hexagonal CsFeSiO$_{4}$ (P6$_{3}$)
functional: DFT-r2SCAN
cell volume per atom: 17.2 Å3/atom

tetragonal NbO(CO$_{3}$) (P4$_{2}$/mnm)
functional: r²SCAN+rVV10
cell volume per atom: 14.7 Å3/atom